Calculated properties

1. isolated neutral Zr–Te atom pair, lowest electronic state found, relative to the separate atoms: scalar-relativistic PBE0 (remark: not checked against measurements) interaction energy at a separation of 1.4 Å 53.31 eV, interaction energy at a separation of 1.5 Å 35.73 eV, interaction energy at a separation of 1.6 Å 23.65 eV, interaction energy at a separation of 1.8 Å 8.254 eV, interaction energy at a separation of 2 Å 0.623 eV, interaction energy at a separation of 2.2 Å -2.834 eV
2. isolated neutral V–W atom pair, lowest electronic state found, relative to the separate atoms: scalar-relativistic PBE0 (remark: not checked against measurements) interaction energy at a separation of 0.7 Å 650.0 eV, interaction energy at a separation of 0.8 Å 365.7 eV, interaction energy at a separation of 0.9 Å 209.2 eV
3. isolated neutral Na–Fe atom pair, lowest electronic state found, relative to the separate atoms: scalar-relativistic ωB97M-V (remark: not checked against measurements) interaction energy at a separation of 0.15 Å 9828.8 eV, interaction energy at a separation of 0.2 Å 5589.8 eV, interaction energy at a separation of 0.25 Å 3512.9 eV, interaction energy at a separation of 0.3 Å 2380.6 eV, interaction energy at a separation of 0.35 Å 1622.4 eV, interaction energy at a separation of 0.4 Å 1115.6 eV
4. isolated neutral Ar–Tl atom pair, lowest electronic state found, relative to the separate atoms: scalar-relativistic MP2 (remark: not checked against measurements; lacks spin-orbit coupling, which matters here) interaction energy at a separation of 1 Å 172.7 eV, interaction energy at a separation of 1.1 Å 115.8 eV, interaction energy at a separation of 1.2 Å 79.11 eV, interaction energy at a separation of 1.3 Å 54.62 eV, interaction energy at a separation of 1.4 Å 37.98 eV, interaction energy at a separation of 1.5 Å 26.55 eV
5. an isolated pair of neutral B and Y atoms, lowest electronic state found, relative to the separate atoms: scalar-relativistic CCSD(T) (remark: not checked against measurements) interaction energy at a separation of 0.9 Å 62.80 eV, interaction energy at a separation of 1 Å 38.38 eV, interaction energy at a separation of 1.1 Å 23.52 eV, interaction energy at a separation of 1.2 Å 14.57 eV, interaction energy at a separation of 1.3 Å 9.136 eV, interaction energy at a separation of 1.4 Å 5.661 eV
6. an isolated pair of neutral Si and Pt atoms, lowest electronic state found, relative to the separate atoms: scalar-relativistic MP2 (remark: not checked against measurements; lacks spin-orbit coupling, which matters here) interaction energy at a separation of 1.5 Å 4.974 eV, interaction energy at a separation of 1.6 Å 0.003 eV, interaction energy at a separation of 1.8 Å -4.916 eV, interaction energy at a separation of 2 Å -6.232 eV
7. isolated neutral H–Pd atom pair, lowest electronic state found, relative to the separate atoms: scalar-relativistic LDA (remark: not checked against measurements) interaction energy at a separation of 0.25 Å 602.3 eV, interaction energy at a separation of 0.3 Å 412.1 eV, interaction energy at a separation of 0.35 Å 288.4 eV, interaction energy at a separation of 0.4 Å 204.0 eV, interaction energy at a separation of 0.45 Å 145.5 eV, interaction energy at a separation of 0.5 Å 104.7 eV
8. isolated neutral Ge–Bi atom pair, lowest electronic state found, relative to the separate atoms: scalar-relativistic CCSD(T) (remark: not checked against measurements) interaction energy at a separation of 0.8 Å 596.5 eV, interaction energy at a separation of 0.9 Å 365.6 eV, interaction energy at a separation of 1 Å 226.0 eV
9. isolated neutral Ar–W atom pair, lowest electronic state found, relative to the separate atoms: scalar-relativistic CCSD(T) (remark: not checked against measurements) interaction energy at a separation of 0.9 Å 222.5 eV
10. an isolated pair of neutral Xe and Ba atoms, lowest electronic state found, relative to the separate atoms: scalar-relativistic Hartree-Fock (remark: not checked against measurements) interaction energy at a separation of 0.35 Å 10662.1 eV, interaction energy at a separation of 0.4 Å 7394.5 eV, interaction energy at a separation of 0.45 Å 5298.7 eV, interaction energy at a separation of 0.5 Å 3862.8 eV, interaction energy at a separation of 0.6 Å 2135.0 eV, interaction energy at a separation of 0.7 Å 1312.7 eV
11. isolated neutral Fe–Tc atom pair, lowest electronic state found, relative to the separate atoms: scalar-relativistic ωB97M-V (remark: not checked against measurements) interaction energy at a separation of 1.2 Å 33.22 eV, interaction energy at a separation of 1.3 Å 18.46 eV, interaction energy at a separation of 1.4 Å 9.936 eV, interaction energy at a separation of 1.5 Å 5.319 eV, interaction energy at a separation of 1.6 Å 3.026 eV, interaction energy at a separation of 1.8 Å 1.158 eV
12. an isolated pair of neutral Cl and Te atoms, lowest electronic state found, relative to the separate atoms: scalar-relativistic PBE0 (remark: not checked against measurements) interaction energy at a separation of 0.25 Å 9219.5 eV, interaction energy at a separation of 0.3 Å 6151.1 eV, interaction energy at a separation of 0.35 Å 4166.2 eV, interaction energy at a separation of 0.4 Å 2925.5 eV, interaction energy at a separation of 0.45 Å 2127.1 eV, interaction energy at a separation of 0.5 Å 1594.1 eV
13. isolated neutral Ni–Ge atom pair, lowest electronic state found, relative to the separate atoms: scalar-relativistic r2SCAN (remark: not checked against measurements) interaction energy at a separation of 0.6 Å 771.7 eV, interaction energy at a separation of 0.7 Å 451.5 eV, interaction energy at a separation of 0.8 Å 267.7 eV, interaction energy at a separation of 0.9 Å 160.6 eV, interaction energy at a separation of 1 Å 94.82 eV, interaction energy at a separation of 1.1 Å 56.27 eV
14. isolated neutral K–Ga atom pair, lowest electronic state found, relative to the separate atoms: scalar-relativistic Hartree-Fock (remark: not checked against measurements) interaction energy at a separation of 1.1 Å 68.19 eV, interaction energy at a separation of 1.2 Å 47.00 eV, interaction energy at a separation of 1.3 Å 32.67 eV, interaction energy at a separation of 1.4 Å 23.01 eV, interaction energy at a separation of 1.5 Å 16.48 eV, interaction energy at a separation of 1.6 Å 12.00 eV
15. an isolated pair of neutral Ti and Mo atoms, lowest electronic state found, relative to the separate atoms: scalar-relativistic r2SCAN (remark: not checked against measurements) interaction energy at a separation of 0.25 Å 9598.6 eV, interaction energy at a separation of 0.3 Å 6388.6 eV, interaction energy at a separation of 0.35 Å 4301.9 eV, interaction energy at a separation of 0.4 Å 2980.5 eV, interaction energy at a separation of 0.45 Å 2140.6 eV, interaction energy at a separation of 0.5 Å 1573.9 eV
16. isolated neutral S–Cu atom pair, lowest electronic state found, relative to the separate atoms: scalar-relativistic PBE0 (remark: not checked against measurements) interaction energy at a separation of 0.5 Å 890.7 eV, interaction energy at a separation of 0.6 Å 504.8 eV, interaction energy at a separation of 0.7 Å 277.8 eV, interaction energy at a separation of 0.8 Å 157.1 eV, interaction energy at a separation of 0.9 Å 92.90 eV, interaction energy at a separation of 1 Å 57.02 eV
17. isolated neutral Ar–Sn atom pair, lowest electronic state found, relative to the separate atoms: scalar-relativistic LDA (remark: not checked against measurements) interaction energy at a separation of 1.2 Å 69.30 eV, interaction energy at a separation of 1.3 Å 47.58 eV, interaction energy at a separation of 1.4 Å 32.48 eV, interaction energy at a separation of 1.5 Å 22.04 eV, interaction energy at a separation of 1.6 Å 14.89 eV, interaction energy at a separation of 1.8 Å 6.675 eV
18. isolated neutral Rb–Ir atom pair, lowest electronic state found, relative to the separate atoms: scalar-relativistic Hartree-Fock (remark: not checked against measurements; lacks spin-orbit coupling, which matters here) interaction energy at a separation of 1.1 Å 147.7 eV, interaction energy at a separation of 1.2 Å 94.36 eV, interaction energy at a separation of 1.3 Å 60.97 eV, interaction energy at a separation of 1.4 Å 39.66 eV, interaction energy at a separation of 1.5 Å 25.94 eV, interaction energy at a separation of 1.6 Å 17.11 eV
19. isolated neutral Ar–Rh atom pair, lowest electronic state found, relative to the separate atoms: scalar-relativistic ωB97M-V (remark: not checked against measurements) interaction energy at a separation of 2 Å 0.889 eV, interaction energy at a separation of 2.2 Å 0.095 eV, interaction energy at a separation of 2.4 Å -0.140 eV, interaction energy at a separation of 2.6 Å -0.173 eV, interaction energy at a separation of 2.8 Å -0.147 eV, interaction energy at a separation of 3 Å -0.021 eV
20. an isolated pair of neutral Mo and Re atoms, lowest electronic state found, relative to the separate atoms: scalar-relativistic MP2 (remark: not checked against measurements; lacks spin-orbit coupling, which matters here; far from CCSD(T), as second order isn't enough) interaction energy at a separation of 1.4 Å 19.71 eV, interaction energy at a separation of 1.5 Å 6.674 eV, interaction energy at a separation of 1.6 Å -1.584 eV, interaction energy at a separation of 1.8 Å -7.684 eV
21. isolated neutral Li–B atom pair, lowest electronic state found, relative to the separate atoms: scalar-relativistic CCSD(T) (remark: not checked against measurements) interaction energy at a separation of 0.6 Å 35.78 eV, interaction energy at a separation of 0.7 Å 23.23 eV, interaction energy at a separation of 0.8 Å 16.07 eV, interaction energy at a separation of 0.9 Å 11.50 eV, interaction energy at a separation of 1 Å 8.217 eV, interaction energy at a separation of 1.1 Å 5.694 eV
22. isolated neutral Zn–Cd atom pair, lowest electronic state found, relative to the separate atoms: scalar-relativistic r2SCAN (remark: not checked against measurements; the basis may hold a barely bound electron too tightly) interaction energy at a separation of 0.3 Å 8968.0 eV
23. isolated neutral Ta–Au atom pair, lowest electronic state found, relative to the separate atoms: scalar-relativistic LDA (remark: not checked against measurements; lacks spin-orbit coupling, which matters here) interaction energy at a separation of 1.1 Å 184.8 eV, interaction energy at a separation of 1.2 Å 114.7 eV, interaction energy at a separation of 1.3 Å 71.16 eV, interaction energy at a separation of 1.4 Å 43.84 eV, interaction energy at a separation of 1.5 Å 26.54 eV, interaction energy at a separation of 1.6 Å 15.35 eV
24. isolated neutral Ti–Te atom pair, lowest electronic state found, relative to the separate atoms: scalar-relativistic ωB97M-V (remark: not checked against measurements) interaction energy at a separation of 0.6 Å 1062.0 eV, interaction energy at a separation of 0.7 Å 622.1 eV, interaction energy at a separation of 0.8 Å 390.6 eV, interaction energy at a separation of 0.9 Å 258.1 eV, interaction energy at a separation of 1 Å 174.2 eV, interaction energy at a separation of 1.1 Å 117.7 eV
25. isolated neutral F–Na atom pair, lowest electronic state found, relative to the separate atoms: scalar-relativistic LDA (remark: not checked against measurements) interaction energy at a separation of 0.35 Å 715.3 eV, interaction energy at a separation of 0.4 Å 499.8 eV, interaction energy at a separation of 0.45 Å 355.7 eV, interaction energy at a separation of 0.5 Å 257.7 eV, interaction energy at a separation of 0.6 Å 142.9 eV, interaction energy at a separation of 0.7 Å 85.80 eV
26. isolated neutral Sr–Cs atom pair, lowest electronic state found, relative to the separate atoms: scalar-relativistic MP2 (remark: not checked against measurements) interaction energy at a separation of 4.4 Å 0.052 eV
27. isolated neutral Rh–Cd atom pair, lowest electronic state found, relative to the separate atoms: scalar-relativistic r2SCAN (remark: not checked against measurements) interaction energy at a separation of 2.4 Å -0.727 eV
28. an isolated pair of neutral K and Mo atoms, lowest electronic state found, relative to the separate atoms: scalar-relativistic MP2 (remark: not checked against measurements) interaction energy at a separation of 0.35 Å 3929.8 eV, interaction energy at a separation of 0.4 Å 2720.1 eV, interaction energy at a separation of 0.45 Å 1944.1 eV, interaction energy at a separation of 0.5 Å 1434.6 eV, interaction energy at a separation of 0.6 Å 831.9 eV, interaction energy at a separation of 0.7 Å 508.9 eV
29. isolated neutral Fe–Te atom pair, lowest electronic state found, relative to the separate atoms: scalar-relativistic ωB97M-V (remark: not checked against measurements) interaction energy at a separation of 0.7 Å 646.5 eV, interaction energy at a separation of 0.8 Å 399.5 eV, interaction energy at a separation of 0.9 Å 254.5 eV, interaction energy at a separation of 1 Å 163.4 eV, interaction energy at a separation of 1.1 Å 104.0 eV, interaction energy at a separation of 1.2 Å 66.82 eV
30. isolated neutral K–Se atom pair, lowest electronic state found, relative to the separate atoms: scalar-relativistic PBE0 (remark: not checked against measurements) interaction energy at a separation of 1.8 Å 4.514 eV, interaction energy at a separation of 2 Å 1.015 eV, interaction energy at a separation of 2.2 Å -0.826 eV, interaction energy at a separation of 2.4 Å -1.728 eV
31. isolated neutral Se–Tl atom pair, lowest electronic state found, relative to the separate atoms: scalar-relativistic CCSD(T) (remark: not checked against measurements; lacks spin-orbit coupling, which matters here) interaction energy at a separation of 1.8 Å 4.550 eV, interaction energy at a separation of 2 Å -0.043 eV, interaction energy at a separation of 2.2 Å -1.868 eV
32. an isolated pair of neutral P and Mo atoms, lowest electronic state found, relative to the separate atoms: scalar-relativistic Hartree-Fock (remark: not checked against measurements) interaction energy at a separation of 1.1 Å 73.88 eV, interaction energy at a separation of 1.2 Å 48.07 eV, interaction energy at a separation of 1.3 Å 31.55 eV, interaction energy at a separation of 1.4 Å 20.33 eV, interaction energy at a separation of 1.5 Å 12.99 eV, interaction energy at a separation of 1.6 Å 8.200 eV